First-principles data

compound & space group & case & method & result \\
\hline
Sr$_{6}$N$_{2}$OF$_{3}$ & C2/m & (010) surface, film thickness 5.6 Å & DFT-PBEsol & average nearest-neighbor distance 2.428 Å; geometric slab thickness excluding atomic radii 3.788 Å; shortest nearest-neighbor distance 2.347 Å \\
PdGeS2Se & C2/m & Cl substituting for S (2-fold site), 1 in 12 & optB88-vdW & calculated largest E$_{g}$ near the Fermi energy 0.990 eV; calculated energy gap between occupied and unoccupied states 0.000 eV \\
Ti$_{2}$AgAl$_{3}$ & Cmmm & (010) surface, film thickness 6.2 Å & r2SCAN+SOC & average DOS within approximately ±0.2 eV of the Fermi level 0.953 states/eV per atom \\
RuCoAl & Cmcm & (001) surface, 6.4 Å film & DFT-PBEsol & average DOS within approximately ±0.2 eV of the Fermi level 1.271 states/eV per atom; degree of spin polarisation around E$_{F}$ -26.28 %; largest local spin magnetic moment μ$_{spin}$ 1.619 Bohr magnetons \\